Simulation summary

According to PBEsol + Landauer transport, the asymmetric 53° grain boundary (12 -10 -2 3)/(-4 -6 10 13) in hcp Ru (remark: the same calculation in r2SCAN missed its lab check) has an ASR (area-specific resistance) of 0.787 fΩ m², a R̄ (incident from the (12 -10 -2 3) grain) of 51.8 %, a R̄ (incident from the (-4 -6 10 13) grain) of 59.0 % and a Landauer conductance per unit area of 0.7037 ×10¹⁵ S/m².
According to HSE06 ΔSCF on r²SCAN+rVV10 geometries, a V atom (bonded to 4 O) of gaseous triisopropoxooxovanadium (VO(OiPr)3) (in the isolated-molecule limit) (remark: its lab check passed, but lacked some of these elements; its calibration, in a metal, may not carry over; less sure for a transition metal in a compound) has a V 2p3/2 XPS binding energy on the vacuum scale with single-line experimental calibration of 522.51 eV.
At the DFT-r2SCAN level, an O atom (bonded to 3 Zn; 3.14 Å from the defect) at an O vacancy holding two H (charge 0; as two H on metals; the missing O was bonded to 4 Zn; nearest metals Zn at 1.9 Å, Zn at 2.0 Å, Zn at 2.1 Å, Zn at 2.1 Å and Zn at 3.7 Å) in amorphous 1:1:4 indium-gallium-zinc oxide (remark: such values missed their lab check; a learned potential made the glass; includes a lasting rearrangement of the glass) shows a ¹⁷O quadrupole coupling constant (C_Q) of 4.46 MHz and an asymmetry parameter η of the electric field gradient tensor of 0.39.
At the rev-vdW-DF2 level, the reaction CH3CH2CHC* → CH3CHCHC* + H* on Co(0001) (remark: this method missed its lab check) shows a forward barrier Ea,fwd, referenced to the adsorbed reactant of 0.79 eV.
At the optB88-vdW//rev-vdW-DF2 level, the reaction CHCCCH* → 2 CHC* on Si-terminated IrSi(011) (axes b < a < c) (remark: the same calculation in rev-vdW-DF2 missed its lab check; the barrier may be too low, as DFT didn't follow the whole path) shows a forward barrier Ea,fwd, referenced to the adsorbed reactant of 1.74 eV and an Ea,app (from the gas-phase reactant) of -1.07 eV.
At the LAK on r²SCAN geometries level, an O atom (bonded to 2 Ga and 1 Zn; 3.28 Å from the defect) at an O vacancy (charge +2; the missing O was bonded to 3 Ga; nearest metals Ga at 2.3 Å, Ga at 2.3 Å, Ga at 2.6 Å, Ga at 2.8 Å and Ga at 3.5 Å) in amorphous Ga-Zn oxide (Ga:Zn = 5:1) (remark: such values missed their lab check; a learned potential made the glass) shows a ¹⁷O quadrupole coupling constant (C_Q) of 4.57 MHz.
According to r²SCAN-D4//ωB97X-D3(BJ), the gas-phase silylation Ru(CH3)Cp(CO)2 + SiH4 → Ru(SiH3)(CH3)(CO)2 + CpH (remark: not checked against measurements; the saddle lies below the separated products; part of the path wasn't followed, so the barrier may be higher) has a Δ‡H at 298 K (singlet PES, referenced to separated reactants) of 143.1 kJ mol⁻¹.
According to DFT-r2SCAN, HfO2 in the polar orthorhombic Pca2_1 structure with La replacing 3.12% and Al replacing 3.12% of the cations, charge-balanced by vacancies on 1.56% of the O sites (cell and ions relaxed to zero stress, single Hf30LaAlO63 SQS cell) (remark: not checked against measurements) has a mean high-frequency relative permittivity of 4.67.